{"formula": "Ru3Co5", "sg": "Pmm2", "case": "+3% biaxial strain in the (010) plane", "xc": "PBE", "density of states within about 0.2 eV of the Fermi energy [states/eV per atom]": 1.594}
{"formula": "hexagonal zirconium nitride", "sg": "No. 194", "case": "-1.6% equibiaxial strain in (0001)", "xc": "WC", "density of states within about 0.2 eV of the Fermi energy [states/eV per atom]": 0.278}